compound & symmetry & method & result \\
\hline
TiSnBi & Fddd & r2SCAN & average atomic basin volume of titanium from Bader analysis 12.7 Å³; average atomic basin volume of tin from Bader analysis 27.6 Å³; average atomic basin volume of bismuth from Bader analysis 29.2 Å³ \\
Hf₂Ta₅Fe₆ & R3̄m & r2SCAN & average atomic basin volume of hafnium from Bader analysis 14.3 Å³; average atomic basin volume of tantalum from Bader analysis 16.9 Å³; average atomic basin volume of iron from Bader analysis 14.2 Å³ \\
Ba₂MnSnSe₅ & Cmc2₁ & r2SCAN+rVV10 & average atomic basin volume of barium from Bader analysis 26.8 Å³; average atomic basin volume of manganese from Bader analysis 13.9 Å³; average atomic basin volume of tin from Bader analysis 20.7 Å³; average atomic basin volume of selenium from Bader analysis 33.9 Å³ \\
Ta₄NbSn & C2/m & r2SCAN & average atomic basin volume of tantalum from Bader analysis 18.2 Å³; average atomic basin volume of niobium from Bader analysis 16.7 Å³; average atomic basin volume of tin from Bader analysis 22.2 Å³ \\
Ti₄AuSi₄ & C2/m & r2SCAN & average atomic basin volume of titanium from Bader analysis 10.8 Å³; average atomic basin volume of gold from Bader analysis 21.9 Å³; average atomic basin volume of silicon from Bader analysis 17.9 Å³ \\
Ca₃Au₄Bi & R3̄m & r2SCAN & average atomic basin volume of calcium from Bader analysis 13.3 Å³; average atomic basin volume of gold from Bader analysis 29.8 Å³; average atomic basin volume of bismuth from Bader analysis 29.2 Å³ \\
ThPtGa & P6̄2m & r2SCAN & average atomic basin volume of thorium from Bader analysis 21.6 Å³; average atomic basin volume of platinum from Bader analysis 25.1 Å³; average atomic basin volume of gallium from Bader analysis 17.1 Å³ \\
C₅H₅NICl & P1̄ & r2SCAN+rVV10 & average atomic basin volume of carbon from Bader analysis 10.5 Å³; average atomic basin volume of hydrogen from Bader analysis 5.3 Å³; average atomic basin volume of nitrogen from Bader analysis 13.7 Å³; average atomic basin volume of iodine from Bader analysis 54.2 Å³; average atomic basin volume of chlorine from Bader analysis 30.8 Å³ \\
CaLa₄Al₅ & P4/mmm & r2SCAN & average atomic basin volume of calcium from Bader analysis 14.8 Å³; average atomic basin volume of lanthanum from Bader analysis 25.5 Å³; average atomic basin volume of aluminum from Bader analysis 31.2 Å³ \\
LaGaOS₂ & Pbcm & r2SCAN & average atomic basin volume of lanthanum from Bader analysis 19.7 Å³; average atomic basin volume of gallium from Bader analysis 10.0 Å³; average atomic basin volume of oxygen from Bader analysis 12.7 Å³; average atomic basin volume of sulfur from Bader analysis 25.2 Å³ \\
HfPd₂Pt₅ & Fmmm & r2SCAN & average atomic basin volume of hafnium from Bader analysis 11.3 Å³; average atomic basin volume of palladium from Bader analysis 14.5 Å³; average atomic basin volume of platinum from Bader analysis 16.9 Å³ \\
RuRhCuGe & F4̄3m & r2SCAN & average atomic basin volume of ruthenium from Bader analysis 15.1 Å³; average atomic basin volume of rhodium from Bader analysis 15.1 Å³; average atomic basin volume of copper from Bader analysis 10.0 Å³; average atomic basin volume of germanium from Bader analysis 12.0 Å³ \\
Ba₆RhN₂Cl₃ & C2/m & r2SCAN+rVV10 & average atomic basin volume of barium from Bader analysis 27.8 Å³; average atomic basin volume of rhodium from Bader analysis 34.6 Å³; average atomic basin volume of nitrogen from Bader analysis 21.4 Å³; average atomic basin volume of chlorine from Bader analysis 34.0 Å³ \\
BiGaIr₂S₆ & P2₁/m & r2SCAN & average atomic basin volume of bismuth from Bader analysis 22.1 Å³; average atomic basin volume of gallium from Bader analysis 13.0 Å³; average atomic basin volume of iridium from Bader analysis 15.9 Å³; average atomic basin volume of sulfur from Bader analysis 22.2 Å³ \\
La₆Sn₃N₂ & I4/mmm & r2SCAN & average atomic basin volume of lanthanum from Bader analysis 24.7 Å³; average atomic basin volume of tin from Bader analysis 49.0 Å³; average atomic basin volume of nitrogen from Bader analysis 17.4 Å³ \\
TmCuAl & P6̄2m & r2SCAN & average atomic basin volume of thulium from Bader analysis 16.0 Å³; average atomic basin volume of copper from Bader analysis 23.1 Å³; average atomic basin volume of aluminum from Bader analysis 15.5 Å³ \\
K₂VF₅ & Immm & r2SCAN+U & average atomic basin volume of potassium from Bader analysis 20.0 Å³; average atomic basin volume of vanadium from Bader analysis 7.8 Å³; average atomic basin volume of fluorine from Bader analysis 16.2 Å³ \\
TiV₃O₉ & Cc & r2SCAN+U & average atomic basin volume of titanium from Bader analysis 6.8 Å³; average atomic basin volume of vanadium from Bader analysis 8.1 Å³; average atomic basin volume of oxygen from Bader analysis 17.5 Å³ \\
Sc₄FePd₃ & P4/mmm & r2SCAN & average atomic basin volume of scandium from Bader analysis 11.0 Å³; average atomic basin volume of iron from Bader analysis 22.1 Å³; average atomic basin volume of palladium from Bader analysis 24.5 Å³ \\
TaCo₂Pd & P4/mmm & r2SCAN & average atomic basin volume of tantalum from Bader analysis 12.7 Å³; average atomic basin volume of cobalt from Bader analysis 11.8 Å³; average atomic basin volume of palladium from Bader analysis 15.7 Å³ \\
CeCr(AsO₄)₂ & P3̄ & r2SCAN+U & average atomic basin volume of cerium from Bader analysis 18.1 Å³; average atomic basin volume of chromium from Bader analysis 7.6 Å³; average atomic basin volume of arsenic from Bader analysis 7.7 Å³; average atomic basin volume of oxygen from Bader analysis 14.0 Å³ \\
LaPt₄Bi & F4̄3m & r2SCAN & average atomic basin volume of lanthanum from Bader analysis 18.9 Å³; average atomic basin volume of platinum from Bader analysis 19.1 Å³; average atomic basin volume of bismuth from Bader analysis 22.0 Å³ \\
YPd₇Ge₂ & I4/mmm & r2SCAN & average atomic basin volume of yttrium from Bader analysis 13.2 Å³; average atomic basin volume of palladium from Bader analysis 18.3 Å³; average atomic basin volume of germanium from Bader analysis 13.0 Å³ \\
LaYRh₆B₄ & Pmmm & r2SCAN & average atomic basin volume of lanthanum from Bader analysis 18.4 Å³; average atomic basin volume of yttrium from Bader analysis 14.0 Å³; average atomic basin volume of rhodium from Bader analysis 16.0 Å³; average atomic basin volume of boron from Bader analysis 8.0 Å³ \\
Y₂PdPtGa₄ & Amm2 & r2SCAN & average atomic basin volume of yttrium from Bader analysis 15.2 Å³; average atomic basin volume of palladium from Bader analysis 21.7 Å³; average atomic basin volume of platinum from Bader analysis 24.7 Å³; average atomic basin volume of gallium from Bader analysis 17.4 Å³ \\
K2Mn3(HPO3)4 & R-3m & r2SCAN+U & average atomic basin volume of potassium from Bader analysis 18.5 Å³; average atomic basin volume of manganese from Bader analysis 10.1 Å³; average atomic basin volume of hydrogen from Bader analysis 8.1 Å³; average atomic basin volume of phosphorus from Bader analysis 3.6 Å³; average atomic basin volume of oxygen from Bader analysis 15.6 Å³ \\
K3Mg2ZnF9 & P-3m1 & r2SCAN & average atomic basin volume of potassium from Bader analysis 17.1 Å³; average atomic basin volume of magnesium from Bader analysis 4.4 Å³; average atomic basin volume of zinc from Bader analysis 8.3 Å³; average atomic basin volume of fluorine from Bader analysis 13.8 Å³ \\
U2O2IBr & P4mm & r2SCAN+rVV10 & average atomic basin volume of uranium from Bader analysis 20.3 Å³; average atomic basin volume of oxygen from Bader analysis 12.0 Å³; average atomic basin volume of iodine from Bader analysis 39.4 Å³; average atomic basin volume of bromine from Bader analysis 31.8 Å³ \\
CaTi₂O₄ & Cmcm & r2SCAN+U & average atomic basin volume of calcium from Bader analysis 10.8 Å³; average atomic basin volume of titanium from Bader analysis 8.2 Å³; average atomic basin volume of oxygen from Bader analysis 12.6 Å³ \\
CeDyS₃ & Pnma & r2SCAN & average atomic basin volume of cerium from Bader analysis 19.5 Å³; average atomic basin volume of dysprosium from Bader analysis 15.6 Å³; average atomic basin volume of sulfur from Bader analysis 26.5 Å³ \\
K₃NbS₄ & Pnma & r2SCAN+rVV10 & average atomic basin volume of potassium from Bader analysis 21.9 Å³; average atomic basin volume of niobium from Bader analysis 14.3 Å³; average atomic basin volume of sulfur from Bader analysis 37.3 Å³ \\
C₁₀H₂₁NO₃ & P2₁ & r2SCAN+rVV10 & average atomic basin volume of carbon from Bader analysis 7.9 Å³; average atomic basin volume of hydrogen from Bader analysis 5.5 Å³; average atomic basin volume of oxygen from Bader analysis 16.0 Å³; average atomic basin volume of nitrogen from Bader analysis 6.3 Å³ \\